compound; symmetry; case; method; conduction-band effective mass [m0]
GeSiO4; #187; under 2 GPa; GGA-PBEsol; 0.52
Ca2LaTaO6; I4/m; -; GGA-PBE; 0.44
Mg2TiGeO6; #146; under 5 GPa; r2SCAN meta-GGA; 1.65
Zn5S3Se2; #160; strained +1.5% in shear between [0001] and [1-100]; GGA-PBEsol; 0.14